{"formula": "YAl₃N₄", "sg": "Cm", "case": "Ag(Y), ordered phase of the alloy", "xc": "DD-RSH-CAM", "r_min(Ag–N), charge state q = +2 [Å]": 2.05, "Δr(Ag) from the lattice site, q = +2 [Å]": 0.71, "r_min(Ag–N), charge state q = 0 [Å]": 2.12, "Δr(Ag) from the lattice site, q = 0 [Å]": 0.13, "r_min(Ag–N), charge state q = -1 [Å]": 2.13, "Δr(Ag) from the lattice site, q = -1 [Å]": 0.12}
{"formula": "metallic rhodium", "sg": "Fm3̄m", "case": "stretched along [111] with all other stress components relaxed to a constant 4 GPa hydrostatic pressure, stress and strain in excess of their hydrostatic values", "xc": "DFT-r2SCAN", "remark": "run without spin, though a magnetic state lies lower at the highest stress; past the first instability in r2SCAN", "H(ε = 25%) − H(ε = 0) in tension [meV/atom]": 659.7, "H(ε = 27.5%) − H(ε = 0) in tension [meV/atom]": 742.7}
{"formula": "reaction NiCp(NO)* → Ni(cyclo[CCHCHCHCH])(NO)* + H* on Ni-terminated δ-Ni2Si(100) (axes b < a < c) precovered with 4.8 I per nm²", "case": "1.05 nm² of surface per periodic cell", "xc": "r2SCAN+rVV10//rev-vdW-DF2", "remark": "the same calculation in rev-vdW-DF2 missed its lab check on clean surfaces' barriers", "reaction barrier measured from the adsorbed reactant [eV]": 1.40, "transition-state energy referenced to the vapour-phase reactant [eV]": -0.39}
{"formula": "ferroelectric orthorhombic hafnium dioxide", "case": "Sr(Hf), charge -1, spin 1/2, about C1 symmetry, nucleus: O with 1 O at 2.07 Å and 4 Hf at 2.18 to 2.32 Å, 2.07 Å from the atom with the most spin", "xc": "DFT-HSE06", "remark": "this charge is never the stable one; the electron may be partly the host's own", "¹⁷O Fermi contact term [MHz]": -75.6, "¹⁷O dipolar hyperfine coupling T (A∥ = a_iso + 2T) [MHz]": -58.5, "nuclear quadrupole coupling constant of ¹⁷O [MHz]": -5.46, "asymmetry parameter η": 0.30, "net unpaired spin inside the atomic Voronoi polyhedron [electrons]": 0.353, "Ns↑ − Ns↓ in the atom's PAW sphere [electrons]": 0.011}
{"formula": "SiH₃N(CH₃)₂(ads) → SiH₂N(CH₃)₂(ads) + H(ads) on Si-terminated RhSi(011), MnP structure with axes b < a < c, at an Cl precoverage of 7.6 nm⁻²", "case": "1.58 nm² of surface per periodic cell", "xc": "harmonic transition-state theory on optB88-vdW//rev-vdW-DF2", "remark": "the same calculation in rev-vdW-DF2 missed its lab check on clean surfaces' barriers; the layer rearranges into a higher form than its reference, and a lower one may exist; may be too fast, as any rise to the separated fragments isn't counted", "log10 k_fwd (s⁻¹) at 200 °C": 12.6, "log10 k_fwd (s⁻¹) at 300 °C": 12.7, "log10 k_fwd (s⁻¹) at 400 °C": 12.8, "log10 of the probability of reaction per impinging gas molecule at 300 °C, provided the layer does not block it": -0.2}
{"formula": "a-InZnO (In:Zn = 1:1)", "case": "O atom (neighbours Zn at 2.02 Å (which has 4 O), In at 2.12 Å (5 O), In at 2.16 Å (5 O), Zn at 2.26 Å (4 O); 1.61 Å from the defect) at an O vacancy (charge +2; the missing O was bonded to 2 In and 2 Zn; nearest metals Zn at 2.1 Å, Zn at 2.2 Å, In at 2.3 Å, In at 2.8 Å and In at 3.3 Å), broadening = 1 eV, energy calibrated to expt. ZnO peak", "xc": "r2SCAN with a full core hole", "remark": "such values missed their lab check; a learned potential made the glass", "O K-edge XANES onset energy at σ = 0.25 Mb [eV]": 531.63, "centre of gravity of the oxygen K-edge X-ray absorption spectrum over 528–548 eV [eV]": 538.07, "O K-edge NEXAFS peak position (1st of 3) [eV]": 533.0, "position of the 2nd of 3 oxygen K-edge absorption peaks [eV]": 535.8, "energy of the 3rd of 3 peaks in the O K-edge XAS spectrum [eV]": 538.5}
{"formula": "sinoite (disilicon dinitride oxide)", "case": "Cr(Si), net spin moment: 3 μB for charge -1, 4 μB for charge -2", "xc": "DD-r2SCAN", "remark": "such values missed their lab check", "PL band width W(0 K) for electron capture by the -1 state [eV]": 0.62, "luminescence band width at 0 K for capture of a hole by the defect with charge -2 [eV]": 0.63}
{"formula": "clean (111) surface of iridium", "case": "surface Ir atom (bonded to 9 Ir, and to C of the adsorbate; 0.1 Å above the adsorbate-free surface's top heavy atom; one of 2 alike) beside intact adsorbed CH2, coverage 0.98 × 10¹⁴ cm⁻²", "xc": "r2SCAN+rVV10", "remark": "at best metastable, as a reacted form is lower", "d_min(Ir–Ir) [Å]": 2.70, "longest Ir–Ir bond length [Å]": 2.78, "bond length between surface Ir and adsorbate C [Å]": 2.06}
{"formula": "tungsten semicarbide", "sg": "P3̄1m", "case": "In(W)", "xc": "PBEsol on r2SCAN geometries", "remark": "not checked against measurements", "heat of solution of indium (references: bulk In and bulk W) [eV]": 2.83}
{"formula": "Pca2₁ ZrO₂ with Sr on 6.25% and W on 6.25% of the cation sites", "case": "stress-free, single Zr₂₈Sr₂W₂O₆₄ special quasirandom structure, collective polarization reversal through the nonpolar tetragonal intermediate", "xc": "r2SCAN+rVV10", "remark": "this method missed its lab check; probably an upper bound; real films switch at far lower fields", "forward-switching intrinsic Ec, from the steepest gradient of the energy–polarization path [MV/cm]": 5.1, "intrinsic coercive field for backward switching, from the steepest slope of the energy path [MV/cm]": 6.1}
{"formula": "ordered Hf₀.₅Zr₀.₅O₂", "sg": "Pc", "case": "La(Hf)–Y(Hf) complex, polar orthorhombic phase, Hf and Zr in alternate (001) planes, charge -1, spin 1/2, about C1 symmetry, nucleus: La with 8 O at 2.29 to 2.98 Å, part of the defect, 2.29 Å from the atom with the most spin", "xc": "DD-PBE0 on HSE06 geometries", "remark": "this charge is never the stable one", "net unpaired spin inside the atomic Voronoi polyhedron [electrons]": 0.034}
{"formula": "β-Si3N4(0001) with 6.0 NH2 and 6.0 NH per nm²", "case": "etch step (*N)2(*NH)Si(NH2) + HCl(g) → (*N)2(*NH)SiCl + NH3(g) (HCl replacing NH2), 1.50 nm² cell", "xc": "rev-vdW-DF2//r2SCAN+rVV10", "remark": "r2SCAN+rVV10 missed its lab check on barriers; a higher saddle may lie on the way; the saddle covers only a later part of the step; the saddle covers only part of the step", "reverse barrier height referenced to the adsorbed products [eV]": 1.48}
{"formula": "gaseous SiH(NsBu2)", "case": "name: (di-sec-butylamido)hydridosilicon", "xc": "G0W0@ωB97X-D3(BJ)//ωB97X-D3(BJ)", "binding energy of the occupied level numbered 7 from the HOMO, degenerate sets counted once [eV]": 13.3, "binding energy of the occupied level numbered 8 from the HOMO, degenerate sets counted once [eV]": 13.8, "binding energy of the occupied level numbered 9 from the HOMO, degenerate sets counted once [eV]": 14.3, "binding energy of the occupied level numbered 10 from the HOMO, degenerate sets counted once [eV]": 14.8, "binding energy of the occupied level numbered 11 from the HOMO, degenerate sets counted once [eV]": 15.5, "binding energy of the occupied level numbered 12 from the HOMO, degenerate sets counted once [eV]": 16.0}
{"formula": "a-GaZnO (Ga:Zn = 1:1)", "case": "Zn atom (neighbours O at 1.90, 2.05 and 2.09 Å; nearest metal Zn at 2.65 Å; 1.9 Å from the defect) at an O vacancy holding one H (charge 0; as H on metal; the missing O was bonded to 1 Ga and 3 Zn; nearest metals Zn at 1.8 Å, Ga at 1.9 Å, Zn at 1.9 Å, Zn at 2.0 Å and Zn at 3.7 Å)", "xc": "DFT-r2SCAN", "remark": "not checked against measurements; a learned potential made the glass; it may ionize in a larger cell; the isotropic part lacks core polarization; this form is never the stable one in HSE06", "isotropic value of the ⁶⁷Zn hyperfine A tensor [MHz]": 378, "smallest-magnitude ⁶⁷Zn A-tensor principal component [MHz]": 366, "principal value of A(⁶⁷Zn) with the second-largest magnitude [MHz]": 368, "⁶⁷Zn hyperfine principal value (largest in magnitude) [MHz]": 399}
{"formula": "deprotonation of [Zr(C₆H₅O₇)(OH)(H₂O)₄] in water to give [Zr(C₆H₅O₇)(OH)₂(H₂O)₂]⁻, H₂O and H⁺", "case": "ligand, in any protonation state: citrate", "xc": "ωB97M-V/C-PCM//B3LYP-D4 with no outer waters and a literature proton hydration energy", "remark": "the same calculation in ωB97M-V/SMD missed its lab check", "ionisation constant pKa at 25 °C": 0.9}
{"formula": "SiI3CH3 adsorbed on Si-terminated Mo5Si3(110)", "xc": "rev-vdW-DF2", "remark": "this method missed its lab check on binding energies", "G_ads (harmonic), 10 Pa, 200 °C [eV]": 0.51, "G_ads (harmonic), 10 Pa, 300 °C [eV]": 0.78, "G_ads (harmonic), 10 Pa, 400 °C [eV]": 1.05}